| compound | space group | theory | result | lab value |
|---|---|---|---|---|
| monoclinic In₃GaS₄ | Pm, monoclinic | r2SCAN+rVV10 | crystal density 4.92 g/cm³; formation energy with respect to competing phases 29 meV atom⁻¹; cohesion energy 3.60 eV per atom | - |
| orthorhombic Si₂B₂O₇ | Pmn2₁, orthorhombic | DFT (r2SCAN) | crystal density 2.55 g/cm³; formation energy with respect to competing phases 89 meV atom⁻¹; cohesion energy 6.50 eV per atom | - |
| TiNbTe3 | Cm | r2SCAN+D4 | crystal density 6.74 g/cm³; formation energy with respect to competing phases 70 meV atom⁻¹; D(E_F) 0.26 per eV per atom | - |
| tetragonal Li₄ReO₅ | I4/m, tetragonal | DFT (r2SCAN) | crystal density 5.65 g/cm³; formation energy with respect to competing phases 33 meV atom⁻¹; cohesion energy 4.88 eV per atom; D(E_F) 0.10 per eV per atom | - |
| orthorhombic Nb₂BeSi₃ | Amm2, orthorhombic | DFT (r2SCAN) | crystal density 5.44 g/cm³; cohesion energy 5.53 eV per atom; D(E_F) 0.21 per eV per atom | - |
| rhombohedral silver indium ditelluride (AgInTe₂) | R3m, rhombohedral | DFT (r2SCAN) | crystal density 5.77 g/cm³; formation energy with respect to competing phases 64 meV atom⁻¹; D(E_F) 0.14 per eV per atom | AgInTe2 (chalcopyrite, I-42d): density 6.12 g/cm³ (X-ray) |
| orthorhombic YNiAlSi | Cmcm, orthorhombic | DFT (r2SCAN) | crystal density 4.91 g/cm³; formation energy with respect to competing phases 18 meV atom⁻¹; cohesion energy 5.03 eV per atom; D(E_F) 0.52 per eV per atom | - |
| hexagonal Ni₃Ge | P6₃/mmc, hexagonal | DFT (r2SCAN) | crystal density 9.37 g/cm³; cohesion energy 4.66 eV per atom; D(E_F) 0.544 per eV per atom | - |
| CaC2 | Cmcm | DFT (r2SCAN) | crystal density 2.77 g/cm³; formation energy with respect to competing phases 152 meV atom⁻¹; cohesion energy 5.85 eV per atom; D(E_F) 0.19 per eV per atom | CaC2 (tetragonal, I4/mmm): density 2.22 g/cm³ (298 K) |
| 2H-LiNbSe₂ | - | DFT (r2SCAN) | crystal density 5.87 g/cm³; formation energy with respect to competing phases -28 meV atom⁻¹; cohesion energy 4.51 eV per atom | - |
| orthorhombic NbO₂I | Ama2, orthorhombic | r2SCAN+rVV10 | crystal density 5.41 g/cm³; formation energy with respect to competing phases -20 meV atom⁻¹; cohesion energy 5.71 eV per atom | - |
| Ti3HgCd | I4mm | DFT (PBEsol) | crystal density 8.56 g/cm³; formation energy with respect to competing phases 54 meV atom⁻¹; D(E_F) 0.78 per eV per atom | - |
| BeS | P42/mnm | r2SCAN+rVV10 | crystal density 2.27 g/cm³; formation energy with respect to competing phases 64 meV atom⁻¹; cohesion energy 4.65 eV per atom | BeS (F-43m): cohesive energy 824 kJ/mol, or 4.27 eV per atom (heats of formation); BeS (ZnS type, F-43m): density 2.36 g/cm³ |
| inverse spinel magnesium orthostannate | Imma, orthorhombic | DFT (r2SCAN) | crystal density 4.76 g/cm³; formation energy with respect to competing phases 10 meV atom⁻¹; cohesion energy 5.08 eV per atom | Mg2SnO4 (Fd-3m): density 4.74 g/cm³ |
| CsSiAsTe | P63mc | DFT (r2SCAN) | crystal density 4.48 g/cm³; formation energy with respect to competing phases 18 meV atom⁻¹; cohesion energy 3.25 eV per atom | - |
| trigonal Bi₂MgSnS₅ | P3m1, trigonal | DFT (r2SCAN) | crystal density 5.40 g/cm³; formation energy with respect to competing phases 70 meV atom⁻¹; cohesion energy 3.35 eV per atom | - |
| rutile-type silicon(IV) oxide | - | r2SCAN+U | crystal density 4.27 g/cm³ | density 4.285 g/cm³ (stishovite, 296 K, X-ray diffraction) |
| rhombohedral Ba₃BiAu₃F₃ | R3̄m, rhombohedral | optB86b-vdW | crystal density 7.99 g/cm³; formation energy with respect to competing phases 197 meV atom⁻¹; D(E_F) 0.12 per eV per atom | - |
| hexagonal ThHg₂ | P6₃/mmc, hexagonal | DFT (r2SCAN) | crystal density 13.56 g/cm³; formation energy with respect to competing phases -57 meV atom⁻¹; cohesion energy 2.65 eV per atom; D(E_F) 0.25 per eV per atom | - |
| trigonal In₇As₅S₃ | P3m1, trigonal | r2SCAN+rVV10 | crystal density 5.24 g/cm³; formation energy with respect to competing phases 82 meV atom⁻¹; cohesion energy 3.29 eV per atom; D(E_F) 0.12 per eV per atom | - |
| monoclinic MgGe₃Te₄ | Cm, monoclinic | r2SCAN+rVV10 | crystal density 5.84 g/cm³; formation energy with respect to competing phases 38 meV atom⁻¹; cohesion energy 3.27 eV per atom | - |
| shandite-type Co₃InSnS₂ | - | DFT (r2SCAN) | crystal density 7.31 g/cm³; formation energy with respect to competing phases 38 meV atom⁻¹; cohesion energy 3.98 eV per atom | - |
| B4C3 | R-3m | DFT (r2SCAN) | crystal density 2.29 g/cm³; formation energy with respect to competing phases 515 meV atom⁻¹; cohesion energy 6.36 eV per atom; D(E_F) 0.31 per eV per atom | - |
| orthorhombic RbTlAl₂O₄ | Pmn2₁, orthorhombic | DFT (r2SCAN) | crystal density 5.44 g/cm³; formation energy with respect to competing phases 8 meV atom⁻¹; cohesion energy 5.22 eV per atom | - |
| cubic (NH₄)₂HfBr₆ | Fm3̄m, cubic | rev-vdW-DF2 | crystal density 3.88 g/cm³; formation energy with respect to competing phases -14 meV atom⁻¹ | - |
| tetragonal Na₄ScAs | I4/mmm, tetragonal | DFT (r2SCAN) | crystal density 1.81 g/cm³; formation energy with respect to competing phases 38 meV atom⁻¹; cohesion energy 2.36 eV per atom; D(E_F) 0.40 per eV per atom | - |
| Y3CCl | C2/m | DFT (r2SCAN) | crystal density 4.70 g/cm³; formation energy with respect to competing phases 98 meV atom⁻¹; cohesion energy 5.22 eV per atom; D(E_F) 0.44 per eV per atom | - |
| GeSi7C8 | Pmm2 | DFT (r2SCAN) | crystal density 3.60 g/cm³; formation energy with respect to competing phases 51 meV atom⁻¹; cohesion energy 6.30 eV per atom | - |
| trigonal tungsten sulfide selenide (WSeS) | P3̄m1, trigonal | r2SCAN+D4 | crystal density 8.26 g/cm³; formation energy with respect to competing phases 19 meV atom⁻¹ | - |
| orthorhombic La₃Ni₄P₄ | Immm, orthorhombic | DFT (r2SCAN) | crystal density 6.77 g/cm³; formation energy with respect to competing phases 35 meV atom⁻¹; cohesion energy 5.16 eV per atom; D(E_F) 0.44 per eV per atom | - |
| monoclinic Ti₅NbC₆ | C2/m, monoclinic | DFT (r2SCAN) | crystal density 5.42 g/cm³; formation energy with respect to competing phases -3 meV atom⁻¹; cohesion energy 7.24 eV per atom; D(E_F) 0.19 per eV per atom | - |
| monoclinic aluminium orthoborate (AlBO₃) | Cc, monoclinic | DFT (r2SCAN) | crystal density 2.50 g/cm³; cohesion energy 6.47 eV per atom | - |